[hybrid DFT (HSE06)] Hf3Ge2 in P4/mbm, (101) surface, 6.5 Å film: near-Fermi-level density of states (DOS, window half-width ≈ 0.2 eV) = 0.697 states/eV per atom
[r2SCAN+SOC] (1 1 1) cubic Y6Al2C surface in Fm-3m, No. 225, 22.1 Å slab: near-Fermi-level density of states (DOS, window half-width ≈ 0.2 eV) = 0.651 states/eV per atom
[r2SCAN+rVV10] (0 1 0) orthorhombic Zr5FePt2 surface in Pbam, No. 55, 10.3 Å slab: near-Fermi-level density of states (DOS, window half-width ≈ 0.2 eV) = 0.879 states/eV per atom
[WC] (1 0 0) tetragonal LaRu2Ge2 surface in I4/mmm, No. 139, 8.5 Å slab: near-Fermi-level density of states (DOS, window half-width ≈ 0.2 eV) = 0.896 states/eV per atom
[SG4] (0 0 1) monoclinic Ta2Pt4Ni3 surface in C2/m, No. 12, 15.1 Å slab: near-Fermi-level density of states (DOS, window half-width ≈ 0.2 eV) = 0.880 states/eV per atom
[DFT (PBEsol)] Hf2Rh2Au in P4/mbm (remark: doubtful): near-Fermi-level density of states (DOS, window half-width ≈ 0.2 eV) = 0.768 states/eV per atom
[TASK] MgAlB4 in P6/mmm, (11-20) surface, 4.5 Å film: near-Fermi-level density of states (DOS, window half-width ≈ 0.2 eV) = 0.222 states/eV per atom
[HISS] Sr2MgIn2 in P4/mbm, (100) surface, 7.9 Å film: near-Fermi-level density of states (DOS, window half-width ≈ 0.2 eV) = 0.589 states/eV per atom
[SCAN+rVV10] (1 1 0) tetragonal ScPt2In surface in P4/mmm, No. 123, 12.1 Å slab (remark: doubtful): near-Fermi-level density of states (DOS, window half-width ≈ 0.2 eV) = 0.393 states/eV per atom
[DFT-LDA] Sc5GeS5, (100) thin film, thickness t ≈ 11 Å (ordered-cell indices), In substitution at the outermost Sc sites: near-Fermi-level density of states (DOS, window half-width ≈ 0.2 eV) = 0.141 states/eV per atom
[DFT (PBEsol)] (1 0 0) tetragonal IrSn4 surface in P4/nbm, No. 125, 12.7 Å slab (remark: doubtful): near-Fermi-level density of states (DOS, window half-width ≈ 0.2 eV) = 0.552 states/eV per atom
[DFT (PBEsol)] (1 0 0) tetragonal Ti2Pd2In surface in P4/mbm, No. 127, 7.4 Å slab: near-Fermi-level density of states (DOS, window half-width ≈ 0.2 eV) = 1.251 states/eV per atom
[PBEsol+SOC] cubic Y2RuCo in Fm-3m, No. 225: near-Fermi-level density of states (DOS, window half-width ≈ 0.2 eV) = 0.579 states/eV per atom
[OFR2] Zr2PdAl in P4/mmm: near-Fermi-level density of states (DOS, window half-width ≈ 0.2 eV) = 0.733 states/eV per atom
[vdW-DF2] (10-10) hexagonal CaMgIn surface in P-62m, No. 189, 20.7 Å slab (remark: doubtful): near-Fermi-level density of states (DOS, window half-width ≈ 0.2 eV) = 0.621 states/eV per atom
[hybrid DFT (HSE06)] tetragonal Pd3Cu2 in P4/mmm, No. 123: near-Fermi-level density of states (DOS, window half-width ≈ 0.2 eV) = 0.478 states/eV per atom